Simulation summary

Ga1 P1, silicon substitutional on gallium (SiGa), T_d configuration in charge state +1 by r2SCAN => average distance between the defect Si and its 4 neighbouring P atoms in a supercell of 64 lattice sites sampled at a single k-point 2.286 angstrom, net integrated spin magnetization 0 Bohr magnetons